{"compound": "SiH on Rh(100)", "system": "cell cross-section 1.16 nm^2", "method": "rev-vdW-DF2", "work function (0.9 per nm²) [eV]": 5.34, "mean Bader charge per adsorbate (0.9 per nm²) [e]": 0.68, "work function (5.2 per nm²) [eV]": 5.10, "mean Bader charge per adsorbate (5.2 per nm²) [e]": 0.70, "work function (7.7 per nm²) [eV]": 4.96, "mean Bader charge per adsorbate (7.7 per nm²) [e]": 0.74}
{"compound": "Al₃Ni₂", "space_group": "P3̄m1", "system": "free-standing (101̄0) nanofilm (thickness 0.76 nm), 7-layer slab, Al-terminated on both sides", "method": "PBEsol on rescaled r2SCAN geometries", "remark": "this method missed its lab check on elements' work functions", "work function [eV]": 4.04}